formula	space group	theory	shear modulus μ [GPa]	Young's modulus [GPa]
YMgAl	P-62m, no. 189	DFT-r2SCAN	47.6	113